Computed values

| Formula | Space group | Method | Remark | Result |
|---|---|---|---|---|
| MgPb4SSe4 | I4/m | DFT-r2SCAN | - | harmonic average of the effective mass of holes over crystal directions 0.225 m₀ |
| trigonal Sn$_3$Cl$_4$Br$_2$ | #164 | LDA (VWN) | - | harmonic average of the effective mass of holes over crystal directions 1.610 m₀ |
| ScGaAl2O6 | P-3m1 | DFT (LDA) | doubtful | harmonic average of the effective mass of holes over crystal directions 0.901 m₀ |
| RbKHgTe | F-43m | optB88-vdW | - | harmonic average of the effective mass of holes over crystal directions 0.590 m₀; isotropic shear modulus μ (Hill approximation) 10.50 GPa; VRH Young's modulus 26.61 GPa; elastic stiffness constant C$_{11}$ 29.77 GPa; elastic stiffness constant C$_{12}$ 13.65 GPa |